With RPBE//rev-vdW-DF2, we obtain for the reaction Ru(cymene)(tmm)* → Ru(CH2C(CH)CH2)(cymene)* + H* on Ru(0001) precovered with 7.5 O per nm² (1.59 nm² cell, cymene: p-cymene, tmm: trimethylenemethane) (remark: the clean surface's value is doubtful) an E_TS(covered) − E_TS(clean), both relative to the gas phase of 0.25 eV. With optB88-vdW//rev-vdW-DF2, we obtain for the reaction Rh(EtCp)(cod)* → Rh(EtCp)* + cod* on Rh(111) precovered with 5.7 NH per nm² (1.57 nm² cell, cod: 1,5-cyclooctadiene) (remark: the same calculation in rev-vdW-DF2 missed its lab check on clean surfaces' barriers; the barrier may be too high, as the path starts above the reactants' lowest state; DFT didn't follow the whole path; it binds differently on the clean surface; the clean surface's value is doubtful) an E_TS(covered) − E_TS(clean), both relative to the gas phase of 1.45 eV.